Task: estimate the r2SCAN+rVV10 shifted to the HSE06 gap result for C5H7N3O2 in P-1.
Answer: direct-transition absorption onset at α = 1 × 10⁴ cm⁻¹ 5.31 eV, calculated absorption onset relative to the band gap 0.13 eV, direct-transition absorption onset at α = 10 × 10⁴ cm⁻¹ 5.45 eV, coefficient of direct absorption for 589 nm light 0.00 per μm and ideal solar cell efficiency η (thickness L = 0.5 μm, direct absorption) 0.0 %

Task: estimate the r2SCAN shifted to the HSE06 gap result for K3VO4 in I-42m.
Answer: direct-transition absorption onset at α = 1 × 10⁴ cm⁻¹ 5.39 eV, calculated absorption onset relative to the band gap 0.19 eV, direct-transition absorption onset at α = 10 × 10⁴ cm⁻¹ 5.49 eV, coefficient of direct absorption for 589 nm light 0.00 per μm and ideal solar cell efficiency η (thickness L = 0.5 μm, direct absorption) 0.0 %

Task: estimate the r2SCAN+rVV10 shifted to the HSE06 gap result for C12H12CdI2N2 in C2/c.
Answer: direct-transition absorption onset at α = 1 × 10⁴ cm⁻¹ 2.99 eV, calculated absorption onset relative to the band gap 0.00 eV, direct-transition absorption onset at α = 10 × 10⁴ cm⁻¹ 3.05 eV, coefficient of direct absorption for 589 nm light 0.00 per μm and ideal solar cell efficiency η (thickness L = 0.5 μm, direct absorption) 4.7 %

Task: estimate the r2SCAN shifted to the HSE06 gap result for Na2Mg(SO4)2·4H2O in P21/c.
Answer: direct-transition absorption onset at α = 1 × 10⁴ cm⁻¹ 8.56 eV, calculated absorption onset relative to the band gap 1.27 eV, direct-transition absorption onset at α = 10 × 10⁴ cm⁻¹ 9.29 eV, coefficient of direct absorption for 589 nm light 0.00 per μm and ideal solar cell efficiency η (thickness L = 0.5 μm, direct absorption) 0.0 %

Q: What does r2SCAN shifted to the HSE06 gap give for SrSnV2O8 in C2/c?
A: The direct-transition absorption onset at α = 1 × 10⁴ cm⁻¹ is 5.10 eV, the calculated absorption onset relative to the band gap is 0.25 eV, the direct-transition absorption onset at α = 10 × 10⁴ cm⁻¹ is 5.24 eV, the coefficient of direct absorption for 589 nm light is 0.00 per μm and the ideal solar cell efficiency η (thickness L = 0.5 μm, direct absorption) is 0.0 %.

Task: estimate the r2SCAN+rVV10 shifted to the HSE06 gap result for C8H18N2O4 in P-1.
Answer: direct-transition absorption onset at α = 1 × 10⁴ cm⁻¹ 7.24 eV, calculated absorption onset relative to the band gap 0.47 eV, direct-transition absorption onset at α = 10 × 10⁴ cm⁻¹ 7.75 eV, coefficient of direct absorption for 589 nm light 0.00 per μm and ideal solar cell efficiency η (thickness L = 0.5 μm, direct absorption) 0.0 %

Task: estimate the r2SCAN shifted to the HSE06 gap + SOC result for BaSrBiNbO6 in P222.
Answer: direct-transition absorption onset at α = 1 × 10⁴ cm⁻¹ 3.09 eV, calculated absorption onset relative to the band gap 0.10 eV, direct-transition absorption onset at α = 10 × 10⁴ cm⁻¹ 3.49 eV, coefficient of direct absorption for 589 nm light 0.00 per μm and ideal solar cell efficiency η (thickness L = 0.5 μm, direct absorption) 3.7 %

Q: What does r2SCAN shifted to the HSE06 gap + SOC give for PbTiO3 in R-3?
A: The direct-transition absorption onset at α = 1 × 10⁴ cm⁻¹ is 3.65 eV, the calculated absorption onset relative to the band gap is 0.57 eV, the direct-transition absorption onset at α = 10 × 10⁴ cm⁻¹ is 4.26 eV, the coefficient of direct absorption for 589 nm light is 0.00 per μm and the ideal solar cell efficiency η (thickness L = 0.5 μm, direct absorption) is 0.6 %.